Calculated properties

| crystal | symmetry | system | functional | result | lab value |
|---|---|---|---|---|---|
| B2 AlOs | - | - | Eliashberg theory (on r²SCAN's linear response, with PBEsol's spin-orbit correction) | γ (r2SCAN, with SOC correction if any) 4.19 mJ/(mol K²); anisotropic Eliashberg T$_c$ (r2SCAN, with any spin-orbit correction) 0.8 K; electron-phonon coupling constant 0.46; isotropic Eliashberg T$_c$ 0.7 K; intrinsic London penetration depth from r²SCAN, with any correction for spin-orbit coupling 30 nm; ξ$_{clean}$ (r²SCAN, incl. spin-orbit coupling correction, if any) 925 nm | superconducting temperature = 0.39 K |
| tetragonal Ga$_4$RhLaGe$_2$ | No. 123 | - | r²SCAN with the coupling to phonons | γ (r2SCAN, with SOC correction if any) 9.80 mJ/(mol K²) | - |
| Nb7Mo2 | Immm | - | r²SCAN with the coupling to phonons | γ (r2SCAN, with SOC correction if any) 56.40 mJ/(mol K²) | - |
| tetragonal TlPd$_5$Sb | No. 123 | - | Eliashberg theory (on r²SCAN's linear response, with PBEsol's spin-orbit correction) | γ (r2SCAN, with SOC correction if any) 3.31 mJ/(mol K²); anisotropic Eliashberg T$_c$ (r2SCAN, with any spin-orbit correction) 0.0 K; electron-phonon coupling constant 0.15; isotropic Eliashberg T$_c$ (r2SCAN, SOC-corrected where applicable) 0.0 K; electron–phonon coupling constant times mean square phonon energy (r2SCAN, including any spin–orbit correction) 24 meV²; electron-phonon-coupling-weighted log-average phonon energy 10.1 meV | - |
| orthorhombic CuPd$_2$Zr | No. 59 | spin-orbit: if heavy | r²SCAN with the coupling to phonons | γ (r2SCAN, with SOC correction if any) 4.26 mJ/(mol K²) | - |
| monoclinic Sc$_3$AsS$_2$ | No. 12 | spin-orbit: if heavy | r²SCAN with the coupling to phonons | γ (r2SCAN, with SOC correction if any) 9.11 mJ/(mol K²) | - |
| cubic Al$_{12}$Si | No. 204 | - | r²SCAN with the coupling to phonons | γ (r2SCAN, with SOC correction if any) 16.89 mJ/(mol K²) | - |
| Ti3B4 | Immm | - | r²SCAN with the coupling to phonons | γ (r2SCAN, with SOC correction if any) 5.97 mJ/(mol K²) | - |
| tetragonal AgYSb$_2$ | No. 129 | - | Eliashberg theory (on r²SCAN's linear response, with PBEsol's spin-orbit correction) | γ (r2SCAN, with SOC correction if any) 3.70 mJ/(mol K²); anisotropic Eliashberg T$_c$ (r2SCAN, with any spin-orbit correction) 0.1 K; electron-phonon coupling constant 0.33; isotropic Eliashberg T$_c$ (r2SCAN, SOC-corrected where applicable) 0.0 K; electron–phonon coupling constant times mean square phonon energy (r2SCAN, including any spin–orbit correction) 63 meV²; electron-phonon-coupling-weighted log-average phonon energy 12.0 meV | - |
| cubic PtP$_3$ | No. 204 | - | Eliashberg theory (on r²SCAN's linear response, with PBEsol's spin-orbit correction) | γ (r2SCAN, with SOC correction if any) 7.21 mJ/(mol K²); anisotropic Eliashberg T$_c$ (r2SCAN, with any spin-orbit correction) 7.9 K; electron-phonon coupling constant 0.66; isotropic Eliashberg T$_c$ 6.6 K; spread of the SC gap Δ(k) over the FS (r2SCAN, incl. any SOC correction) 34 %; clean-limit London penetration depth 104 nm | - |
| Cu3SiSe4 | I-42m | - | r²SCAN with the coupling to phonons | γ (r2SCAN, with SOC correction if any) 16.70 mJ/(mol K²) | - |
| rhombohedral TiAlN$_2$ | No. 166 | - | r²SCAN with the coupling to phonons | γ (r2SCAN, with SOC correction if any) 4.44 mJ/(mol K²) | - |